First-principles data

[DFT-r2SCAN] Y2VMoSi2C (Cm): ε′(633 nm) = 5.5, imaginary part of the dielectric function at 633 nm = 22
[DFT-r2SCAN] Au2Zn2Al (Cmc21): ε′(633 nm) = -11, imaginary part of the dielectric function at 633 nm = 19
[DFT-r2SCAN] La2Zn (Cmcm): ε′(633 nm) = -13, imaginary part of the dielectric function at 633 nm = 25
[DFT-r2SCAN] Cu3NbO4 (I-42m): ε′(633 nm) = 11, imaginary part of the dielectric function at 633 nm = 1.6
[DFT-r2SCAN] ThCr2Si2-type BaPd2As2 (I4/mmm): ε′(633 nm) = -3.6, imaginary part of the dielectric function at 633 nm = 14
[DFT-r2SCAN] Pt2SnSe3 (P-3m1): ε′(633 nm) = 2.1, imaginary part of the dielectric function at 633 nm = 17
[DFT-r2SCAN] V4WRu3 (Pmmm): ε′(633 nm) = 3.9, imaginary part of the dielectric function at 633 nm = 36
[DFT-r2SCAN] Er5Au2Bi (I4/mcm): ε′(633 nm) = -2.6, imaginary part of the dielectric function at 633 nm = 14